Simulation summary

* BaBi2CuS4 (#63): r2SCAN+rVV10 absorption cross section per unit volume of a small sphere in water from 400 to 700 nm 7.7 μm²/μm³, absorption cross section per unit volume of a small sphere in water from 700 to 1350 nm 3.7 μm²/μm³
* Ce6PaS12 (#148): r2SCAN+rVV10 mean atoms-in-molecules (AIM) charge on Ce 1.94 e, mean atoms-in-molecules (AIM) charge on Pa 2.36 e, mean atoms-in-molecules (AIM) charge on S -1.17 e
* W2O2(PO4)(P2O7) (#2): r2SCAN+U Pugh's ductility index (B/G) 1.20, compressional wave velocity 4.22 km s⁻¹, transverse sound velocity 2.65 km s⁻¹, mean sound velocity v_m 2.92 km s⁻¹, Debye temp. 357 K, theoretical minimum κ_L 0.90 W m-1 K-1
* Sr3Pd8Bi (#160): DFT (r2SCAN) Im ε_inter at ħω = 0.5 eV 58, Im ε_inter at ħω = 0.75 eV 39, Im ε_inter at ħω = 1 eV 30, Im ε_inter at ħω = 1.25 eV 22, Im ε_inter at ħω = 1.5 eV 25, Im ε_inter at ħω = 2 eV 19
* TiFeNi2 (#123): DFT (r2SCAN) unscreened intraband plasma energy 3.76 eV, unscreened plasma energy (minimum over polarisation directions) 3.69 eV, lowest plasmon excitation energy 13.38 eV, solar energy absorption of an opaque layer 39 %, visible light transmittance of a 10 nm film 11 %, bandwidth of hyperbolic dispersion 0.00 eV
* Cu2NiTi3S8 (#166): DFT (r2SCAN) plasma energy 0.71 eV, Fermi-surface rms average of v_F 2.24 ×10⁵ m/s, figure of merit ρ_0λ 236 ×10⁻¹⁶ Ω m², ω_p,min 0.70 eV, Drude plasma energy (maximum over directions) 0.73 eV, ρ_0λ along the best axis 211 ×10⁻¹⁶ Ω m²
* Y6Co2Ge (#71): DFT (r2SCAN) compression modulus 57 GPa
* Sc2Co5SnB2 (P4/mbm): DFT (r2SCAN) local magnetic moment on Sc -0.13 Bohr magnetons, local magnetic moment on B -0.03 Bohr magnetons